Calculated properties

harmonic transition-state theory on optB88-vdW//rev-vdW-DF2 predicts that the reaction Al(CH3)Br* → AlBr* + CH3* on Al-terminated γ-TiAl(110) (remark: the same calculation in rev-vdW-DF2 missed its lab check on barriers) has a log10 of the forward rate constant in s⁻¹ (200 °C) of 7.9, a log10 of the forward rate constant in s⁻¹ (300 °C) of 8.6, a log10 of the forward rate constant in s⁻¹ (400 °C) of 9.1 and a log10 of the backward rate constant in s⁻¹ (300 °C, per site at unit coverages) of 11.2. PBEsol + Boltzmann transport predicts that Al-terminated θ-CuAl2(100) with 15.6 O atoms per nm², deposited at random and annealed (mean of 2 samples, cut with its top layer 1.09 Å above the next (Al) layer, 115 Å² surface cell) (remark: the same calculation in r2SCAN missed its lab check on pure metals; the bare face reconstructs in this cell) has a diffuseness 1 - p of electron scattering (share of drift momentum lost, 0 if specular) of 0.716, an added resistivity times thickness per surface of a thick film (averaged over current directions) of 10.13 μΩ cm nm, an added resistivity times thickness per surface of a thick film (current along [001]) of 9.24 μΩ cm nm and an added resistivity times thickness per surface of a thick film (current along [010]) of 11.02 μΩ cm nm. rev-vdW-DF2 gives Al-terminated Al3Ti(110) slab carrying adsorbed Al(CH3CH(CH3)O)(CH3) a C-O bond length within the adsorbate of 1.46 Å. r²SCAN-D4//ωB97X-D3(BJ) gives the reaction WO2(OH)2(g) → WO(OH)2(g) + O(g) (remark: not checked against measurements) a bond dissociation energy at 0 K of 7.38 eV. r²SCAN+rVV10 gives polar orthorhombic (Pca21) HfO2 with Yb on 12.5% of the cation sites and compensating vacancies on 3.12% of the O sites (stress-free, one quasi-random Hf28Yb4O62 cell) (remark: not checked against measurements) a Hill bulk modulus of 216 GPa and a Hill shear modulus of 95 GPa. r²SCAN+rVV10 gives Si(nPr)(OMe)3 adsorbed on hydroxylated monoclinic HfO2(-111), with 2.3 terminal OH and 2.3 bridging OH per nm² (coverage 0.76 per nm², intact) a net Bader charge on the adsorbate of 0.13 e and a vacuum level shift on adsorption of -0.54 eV. ωB97M-V//r²SCAN+rVV10 gives the reaction GaCH3(g) → GaCH3* (adsorption of a growth species) on clean (110) surface of GaAs (1.35 nm² cell) (remark: not checked against measurements) an adsorption energy (negative if bound) of -1.56 eV. rev-vdW-DF2 predicts that the reaction SiH2N(CH3)2* → SiHN(CH3)2* + H* on Ni/Si-terminated NiSi(111) (remark: the surface itself rearranges) has a Si-H distance in the transition state (breaking bond) of 2.11 Å, a magnitude of the transition state's imaginary frequency (rigid slab) of 435 cm-1, a net Bader charge on the adsorbate in the transition state of -0.21 e and a zero-point correction to the forward barrier of -0.07 eV. HSE06 on r²SCAN geometries predicts that an O atom (bonded to 1 In and 2 Ga at 1.83 to 2.07 Å) in a-InGaZnO (In:Ga:Zn = 2:1:1) (defect-free, quenched sample 6) (remark: such values missed their lab check; a learned potential made the glass) has a quadrupole coupling C_Q of ¹⁷O of 5.41 MHz. B2GP-PLYP-D3(BJ)//ωB97X-D3(BJ) gives the loss of SiH3 from As(SiH3)3 to give As(SiH3)2 in the gas phase (remark: not checked against measurements) a bond dissociation energy at 0 K of 2.88 eV. B2GP-PLYP-D3(BJ)//ωB97X-D3(BJ) predicts that gaseous Al(vinyl)3 (name: trivinylaluminium) (remark: not checked against measurements) has an adiabatic ionization energy of 8.92 eV, an adiabatic electron affinity of 0.18 eV and an anion vertical detachment energy of 0.80 eV. harmonic transition-state theory on optB88-vdW//rev-vdW-DF2 predicts that the dissociation of adsorbed SiH2F into adsorbed SiH2 and F on Si/Ti-terminated C54 TiSi2(131) (a < b < c setting) (remark: the same calculation in rev-vdW-DF2 missed its lab check on barriers) has a log10 of the forward rate constant in s⁻¹ (200 °C) of 12.5, a log10 of the forward rate constant in s⁻¹ (300 °C) of 12.6, a log10 of the forward rate constant in s⁻¹ (400 °C) of 12.6 and a log10 of the backward rate constant in s⁻¹ (300 °C, per site at unit coverages) of 6.5. r²SCAN-D4//rev-vdW-DF2 gives solid CCl3F3Si (SMILES FC(F)(F)[Si](Cl)(Cl)Cl) (molecular crystal, space group C2/m, 2 formula units per primitive cell) (remark: the same calculation in rev-vdW-DF2 missed its lab check on differences between like compounds) a static sublimation energy (no vibrations) of 45.5 kJ/mol, a sublimation enthalpy at 298 K of 40.6 kJ/mol and a D4 dispersion part of the static sublimation energy of 29.7 kJ/mol. hybrid DFT (HSE06) predicts that the vacancy–manganese complex (v_Ga–Mn_Ga) in gallium(III) nitride (net spin 5 μB at charge 0 and 4 μB at charge -1) (remark: the spin is unsure; such energies were too low in their lab check) has a vertical emission energy if radiative (electron capture at charge 0) of 1.22 eV, a vertical photoionization energy (electron release from charge -1) of 2.29 eV, a vertical emission energy if radiative (hole capture at charge -1) of 0.92 eV and a vertical photoionization energy (hole release from charge 0) of 1.99 eV. transition-state theory on optB88-vdW//r²SCAN+rVV10 gives the reaction O-[C4H12NSi]* + WCl5 → O-WCl4* + [C4H12NSi]Cl at a full inhibitor layer of bis(dimethylamino)dimethylsilane (bound by SiMe2(NMe2)2 + H* → SiC4H12N* + C2H7N; 2.1 per nm²) on amorphous SiO2 with 4.1 OH per nm² (1.45 nm² cell, gas at 10 Pa) (remark: not checked against measurements; one patch of a glass that a learned potential made; the slab has a lower form; with estimated vibrations) a log10 of the rate constant of the reaction from the adsorbed state in s⁻¹ (400 °C) of -7.9. r²SCAN-D4//ωB97X-D3(BJ) gives the gas-phase dissociative electron attachment e⁻ + Pt(MeCp)Me3 → Pt(MeCp)Me2 + CH3⁻ (remark: not checked against measurements) a thermochemical threshold energy at 0 K of 2.18 eV. DFT (r2SCAN) gives substitutional Ge_(1−x)Tl_x (Fd-3m, x = 3.12%, [Tl] = 1.4×10²¹ cm⁻³) (periodic array of neutral dopants, at the undoped r2SCAN lattice, conduction band edge taken at L) (remark: the same calculation in HSE06 missed its lab check) a change from spin-orbit coupling in the optical effective mass (undoped host with as many holes in rigid bands) of 9 %. PBEsol on r²SCAN+rVV10 geometries gives a theta-Al2O3 (010) slab model (space group C2/m, 12 cation layers, no substrate) (indexed on a 11.8 × 2.9 × 5.6 Å cell, bare) (remark: not checked against measurements) a surface energy (mean of both faces) of 1.95 J/m², an energy relative to the bulk α (corundum, R-3c) phase of 420.2 meV per cation, an energy of the crystal that it was cut from relative to the bulk α (corundum, R-3c) phase of 94.7 meV per cation and a magnitude of the difference between its faces' vacuum levels of 0.13 eV. PBEsol on r²SCAN geometries predicts that an extra Zn atom in amorphous Si3N4 (charge 0, mean over cells' lowest sites) (remark: not checked against measurements; a learned potential made the glass; the guest binds to a flaw of the glass in some cells) has a solution energy (against bulk Zn) of 0.64 eV and a solution energy (against a free Zn atom) of -0.94 eV. LC-ωPBE-D3(BJ)/SMD//B3LYP-D4 gives the aqueous cleavage of the Hf-O bond of Hf(OH)3-OTi(OH)3 (a cluster model of doped or mixed HfO2) by HF with H3O⁺ (3 further explicit waters, etchant at 1 mol/L, its parts already together, a path on which the metal first binds the new group) (remark: this method missed its lab check; the change with temperature is unreliable; rough, as its top isn't a saddle; the metal has fewer neighbors than in many solids, so may react far more easily than its film; the metal may hold too few waters; ωB97M-V's barriers on metals are below measured ones; forms with a further bridge, which can be much lower, were left out) a log10 of the Eyring rate per bond in s⁻¹ (80 °C, 1 mol/L of preassociated etchant) of 2.7. RPBE//rev-vdW-DF2 predicts that CH3CCHC(ads) on HfSi(210) (Si-term., b < c < a) (remark: the same calculation in rev-vdW-DF2 missed its lab check) has a formation energy (against CH4(g) and H2(g)) of 5.13 eV. HSE06 + one-dimensional multiphonon theory gives a phosphorus substitutional on silicon (P_Si) in beta-silicon nitride (net spin 1 μB at charge 0 and 0 μB at charge -1, in a metastable form at charge 0) (remark: one charge is never the lowest (negative U); it has rearranged away from the named sites; the carrier changes its orbital on the way; one vibration describes it poorly; near or past the s-wave limit, so it only shows fast capture; such values missed their lab check badly, and real capture can be far faster) a direct multiphonon capture cross-section at 300 K (electron capture at charge 0) of 6.1e-14 cm², a direct multiphonon capture cross-section at 150 K (electron capture at charge 0) of 8.1e-14 cm², a direct multiphonon capture cross-section at 450 K (electron capture at charge 0) of 5.6e-14 cm², a direct multiphonon capture coefficient at 300 K (electron capture at charge 0) of 8.5e-07 cm³/s and an activation energy of the capture cross-section near 300 K (electron capture at charge 0) of -0.01 eV. HSE06 on r²SCAN geometries predicts that an O atom (neighbours Ga at 1.85 Å (which has 3 O), Ga at 1.85 Å (4 O), Zn at 2.05 Å (4 O); 2.96 Å from the defect) at an O vacancy (charge +1; the missing O was bonded to 2 Ga and 2 Zn; nearest metals Ga at 1.8 Å, Zn at 1.9 Å, Ga at 2.4 Å, Zn at 2.4 Å and Ga at 3.5 Å) in a-InGaZnO (In:Ga:Zn = 1:3:6) (remark: not checked against measurements; a learned potential made the glass; this form is never the stable one in HSE06) has an isotropic ¹⁷O hyperfine coupling of -54.1 MHz, a principal ¹⁷O hyperfine value (smallest in size) of -41.8 MHz, a principal ¹⁷O hyperfine value (middle in size) of -42.6 MHz and a principal ¹⁷O hyperfine value (largest in size) of -77.8 MHz. r²SCAN+rVV10 gives Hf(MeCp)2Me(OMe) adsorbed on hydroxylated anatase TiO2(001), with 4.7 terminal OH per nm² (coverage 0.39 per nm², intact) (remark: not checked against measurements; the real surface's reconstruction is left out) an adsorption energy (negative if bound) of -1.21 eV. B2GP-PLYP-D3(BJ)//ωB97X-D3(BJ) gives the gas-phase dissociative ionization e⁻ + GaCl2(NC4H8) → GaCl(NC4H8)⁺ + Cl + 2 e⁻ (ligand: pyrrolidino) (remark: not checked against measurements) a thermochemical threshold energy at 0 K of 11.31 eV. r²SCAN ΔSCF on r²SCAN+rVV10 geometries gives a surface W atom (bonded to 2 N; 0.4 Å below the surface's top heavy atom; one of 8 alike) of bare tetragonal W2N(001), of the β-Mo2N type (remark: its lab check passed, but had no case like this; the surface is metastable, as it has a lower form) a core-level W 4f7/2 binding-energy shift (relative to the substrate's own line) of -0.22 eV, an initial-state part of the W 4f7/2 shift (relative to the substrate's own line) of -0.11 eV and a final-state (screening) part of the W 4f7/2 shift (relative to the substrate's own line) of -0.11 eV. PBE0-D3(BJ) gives the gas-phase reaction AlCl2(O2CH) → AlHCl2 + CO2 a magnitude of the transition state's imaginary frequency of 465 cm-1, a C-H distance in the transition state (breaking bond) of 1.750 Å, a Al-O distance in the transition state (breaking bond) of 1.929 Å and a Al-H distance in the transition state (forming bond) of 1.650 Å. optB88-vdW//rev-vdW-DF2 predicts that Al5Mo (P6_322) has a formation energy of -0.23 eV per atom. ωB97M-V/SMD//B3LYP-D4 gives silicon nitride Si-N scission by OH⁻ with N(CH3)4⁺ (aqueous, cluster model Si(NHSiH3)3-NH2) (3 further explicit waters, etchant at 1 mol/L, its parts already together, associative path) (remark: this method missed its lab check; ωB97M-V's Si-N barriers are far below those from measured etch rates) a Gibbs energy barrier at 25 °C (largest rise from the reactants or any minimum reached first) of 49.2 kJ/mol and a log10 of the Eyring rate per bond in s⁻¹ (25 °C, 1 mol/L of preassociated etchant) of 4.2. hybrid DFT (HSE06) predicts that Se on O's site in ZrO2 (Pca21) (on the 4a site with 3 Zr + 1 O neighbours at a mean 2.23 Å) (remark: this charge state isn't settled) has a distance from the Se atom to its nearest neighbour, Zr (charge -2) of 2.49 Å, a displacement of the Se atom from the lattice site (charge -2) of 0.45 Å, a distance from the Se atom to its nearest neighbour, Zr (charge -3) of 2.48 Å, a displacement of the Se atom from the lattice site (charge -3) of 0.41 Å, a distance from the Se atom to its nearest neighbour, Zr (charge -4) of 2.50 Å and a displacement of the Se atom from the lattice site (charge -4) of 0.46 Å. DFT (PBEsol) predicts that the step running along the [001] direction on the (110) facet of copper (Fm-3m) (unreconstructed, one layer high, from the vicinal (430) surface with terraces 8.8 Å wide, mean over the Cu atoms with 11 neighbours within 3.03 Å) has an outward displacement from the bulk site (normal to the vicinal surface) of 0.04 Å, a mean change in its bond lengths from the bulk of -0.3 % and a centre of its occupied d states (relative to the Fermi level) of -2.82 eV. DFT (r2SCAN) gives an O atom (bonded to 1 In and 2 Zn; 3.75 Å from the defect) at an O vacancy (charge +2; the missing O was bonded to 1 In and 3 Zn; nearest metals In at 2.2 Å, Zn at 2.3 Å, Zn at 2.4 Å, Zn at 2.5 Å and Ga at 3.6 Å) in InGaZnO4 in a low-density amorphous state at 5.24 g/cm³ (remark: not checked against measurements; a learned potential made the glass; includes a lasting rearrangement of the glass; without the cell's charged background, about 0.2 eV higher per unit of positive charge; with the core hole its sign may differ) an initial-state O 1s binding-energy shift (relative to its element's mean in the defect-free film) of -0.45 eV and an initial-state O 1s binding-energy shift (relative to the same atom without the defect) of 0.12 eV.